Computed values

According to HSE06 on r2SCAN geometries, carbon on the phosphorus sublattice at the In-core 30° Shockley partial dislocation in InP in No. 216 (Burgers vector 1/6⟨112⟩, line along ⟨110⟩, glide plane (111), core structure: glide set, with its core atoms paired along the line, one defect per 16.7 Å of line) (remark: the same calculation in r2SCAN missed its lab check in Si; includes the potential of a charged line, which depends on the cell) has an Eb to the dislocation, attraction positive, EF − E_VBM = 65% of Eg, q = +1 at the core and -1 in the bulk of 0.62 eV and a defect–dislocation binding energy for q = -1, positive for attraction of 0.04 eV.

At the DFT-r2SCAN level, Si_P at the Ga-core Lomer edge dislocation in GaP in No. 216 (Burgers vector 1/2⟨110⟩, line along ⟨110⟩, glide plane (001), core structure: 5/7 ring, one defect per 15.4 Å of line) (remark: this method missed its lab check in Si; includes the potential of a charged line, which depends on the cell; the crystal between the cell's cores is strongly sheared) shows a defect–dislocation binding energy for q = -1, positive for attraction of 0.52 eV.

At the HSE06 on r2SCAN geometries level, Hg on Zn's site at the perfect basal screw dislocation in ZnO in P63mc (Burgers vector 1/3⟨11-20⟩, line along ⟨11-20⟩, core structure: shuffle set, in the middle of a six-membered ring, one defect per 12.9 Å of line) (remark: the same calculation in r2SCAN missed its lab check in Si) shows a dislocation binding energy for a Fermi level 0.03 eV above the valence band maximum, positive if attractive of 0.66 eV and a dislocation binding energy for a Fermi level 2.46 eV above the valence band maximum, positive if attractive of 0.66 eV.

According to HSE06 on r2SCAN geometries, Ta_Si at the C-core Lomer edge dislocation in SiC in No. 216 (Burgers vector 1/2⟨110⟩, line along ⟨110⟩, glide plane (001), core structure: 5/7 ring, one defect per 12.3 Å of line) (remark: the same calculation in r2SCAN missed its lab check in Si; the crystal between the cell's cores is strongly sheared) has a dislocation binding energy for a Fermi level 0.34 eV above the valence band maximum, positive if attractive of 1.36 eV and a dislocation binding energy for a Fermi level 2.18 eV above the valence band maximum, positive if attractive of 1.62 eV.